DFT results

hybrid DFT (HSE06) predicts that CsLaTiO4 [P4/nmm, no. 129] has a calculated bandgap energy of 4.04 eV.
DFT (r2SCAN) predicts that TlCrSe2 [P-3m1] has a calculated bandgap energy of 0.00 eV.
r2SCAN+rVV10 predicts that MgMnTe2 [Pnnm] has an average volume per atom of 25.2 Å3/atom.
DFT (r2SCAN) gives ScMn6GaSn5 [P6mm, no. 183] a formation energy per atom of -0.14 eV atom⁻¹.
DFT (r2SCAN) gives MgScS2 [P-3m1, no. 164] a magnetic moment of 0.00 μ_B/atom.
r2SCAN+U gives Cs2FeO(PO4) [P21/m, no. 11] an average volume per atom of 19.5 Å3/atom.
PBEsol+DMFT at 600 K with a fixed double counting gives LuMn2SiC [Cmcm, no. 63] (double counting: fixed, kelvin: 600) a smaller of the magnetic-ion shares of the valence and conduction band edge states in DMFT, taken as 0 when no gap exists or a wide band sets it of 0.0 % and an average long-lived magnetic moment of the Mn atoms from DMFT of 1.0 μB.
r2SCAN+U predicts that FeV3O9 [C2/c] has a volumetric mass density of 2.94 g cm⁻³ and an energy relative to competing phases of 12 meV per atom.